First-principles data

Compound & Symmetry & Case & Functional & Work function [eV] \\
\hline
PtAgBi2 & P-3m1 & (11-20) surface, 8.9 Å film & r2SCAN+SOC & 4.4 \\
PtRuHfSi$_{2}$(100) surface & I-4m2 & 7.9 Å slab & HSE & 4.7 \\
Pd$_{3}$W(100) surface & Pmmn & 6.8 Å slab & r²SCAN & 5.0 \\
TiNiSb & F-43m & (110) surface, 8.3 Å film & GGA-PBEsol & 4.4 \\